We ran HSE on Y on Ga's site in GaAl3P4 [P-43m] (an ordered alloy) and found that its d_NN(Y–P) at q = 0 is 2.64 Å and its distance of the Y atom from the lattice site, charge 0 is 0.03 Å.